Calculated properties

The (010) surface of K3Co2F7 [C2] (ending in K3Co2F7 over K3Co2F7) was studied in r2SCAN+U, where its outer atoms move out from slab middle (K) equals -0.19 Å and its outer atoms move out from slab middle (Co) equals -0.03 Å.
Within r²SCAN, the (10-10) surface of LaPdSn [P-62m] (ending in half a plane of LaPdSn over Sn) is found to have an outer atoms move out from slab middle (Pd) of -0.42 Å, an outer atoms move out from slab middle (La) of -0.16 Å and an outer atoms move out from slab middle (Sn) of 0.06 Å.
The (101) surface of LaPtGa [Pnma] (ending in LaPt over La) was studied in r²SCAN, where its outer atoms move out from slab middle (Pt) equals -0.49 Å and its outer atoms move out from slab middle (La) equals -0.14 Å.
Within r²SCAN, a (001)-oriented surface of monoclinic La₅O₁₂Sn₂ [#12] (top layer half a layer of La, then 2 O and La) is found to have an outer atoms move out from slab middle (La) of -0.38 Å.
Within r²SCAN, a (001)-oriented surface of orthorhombic Ba₄O₁₀Sn₃ [#64] (top layer half a layer of O, then O) is found to have an outer atoms move out from slab middle (O) of -0.40 Å.
Within r2SCAN+rVV10, a (011)-oriented surface of orthorhombic AuBaGdSe₃ [#63] (top layer Au, then Se) is found to have an outer atoms move out from slab middle (Au) of -0.47 Å.
A (101̄0)-oriented surface of trigonal CCaLa₂ [#164] (top layer La, then CaC) was studied in r²SCAN, where its outer atoms move out from slab middle (La) equals -0.13 Å.
Within r²SCAN, the (001) surface of Ca3Au [Pnma] (ending in 2 Ca over Ca) is found to have an outer atoms move out from slab middle (Ca) of -0.04 Å.
Within r²SCAN, a (001)-oriented surface of monoclinic As₂O₈SiSr [#12] (top layer half a layer of Sr, then O) is found to have an outer atoms move out from slab middle (Sr) of -0.39 Å.
A (100)-oriented surface of monoclinic Sc₄SeTe₅ [#12] (top layer ScTe₂, then Sc₂TeSe) was studied in r2SCAN+rVV10, where its outer atoms move out from slab middle (Te) equals 0.06 Å and its outer atoms move out from slab middle (Sc) equals -0.24 Å.
A (100)-oriented surface of orthorhombic IrO₄Ru [#65] (top layer O, then RuIrO₂) was studied in r²SCAN, where its outer atoms move out from slab middle (O) equals -0.03 Å.
Within r²SCAN, a (201̄)-oriented surface of monoclinic FeMn₂ [#15] (top layer Mn, then Fe, Mn and Mn) is found to have an outer atoms move out from slab middle (Mn) of 0.03 Å.
The (01-12) surface of CoAuS2 [R-3m] (ending in S over CoAu) was studied in r²SCAN, where its outer atoms move out from slab middle (S) equals -0.12 Å.
The (100) surface of SrPd2Al5 [Immm] (ending in SrPd2Al5 over SrPd2Al5) was studied in r²SCAN, where its outer atoms move out from slab middle (Pd) equals -0.08 Å, its outer atoms move out from slab middle (Sr) equals 0.06 Å and its outer atoms move out from slab middle (Al) equals -0.10 Å.
A (010)-oriented surface of monoclinic N₂SeTe₂Y₄ [#12] (top layer N2SeTe2Y4, then N2SeTe2Y4) was studied in r²SCAN, where its outer atoms move out from slab middle (Te) equals -0.15 Å, its outer atoms move out from slab middle (N) equals -0.12 Å and its outer atoms move out from slab middle (Se) equals 0.17 Å.
Within r2SCAN+U, a (101̄0)-oriented surface of trigonal Mg₂O₃V [#164] (top layer MgO, then VO) is found to have an outer atoms move out from slab middle (O) of -0.24 Å and an outer atoms move out from slab middle (Mg) of -0.11 Å.